formula & space group & system & theory & calculated band gap [eV] \\
\hline
NiAs-type SnCu & - & - & r2SCAN+rVV10 & 0.00 \\
Cu$_2$CrS$_4$ & P-42m, No. 111 & - & rVV10 & 0.24 \\
BaMgZnGa$_2$ & I-4m2, No. 119 & +2% uniaxial strain along [110], other dimensions held & PBEsol & 0.00 \\
Ir$_2$Cd$_3$ & P-3m1, No. 164 & - & optB88-vdW & 0.00 \\
MoIr$_5$ & Cmmm, No. 65 & - & PBEsol & 0.00 \\
KAsF$_6$ & R-3, No. 148 & +3% uniaxial strain along [0001], other dimensions held & HSE06 & 8.11 \\
Ca$_2$Cd$_3$Se$_4$Te & Cm, No. 8 & - & LDA & 0.47 \\
KLaHf2O6 & C2/m & - & HSE06 & 5.20 \\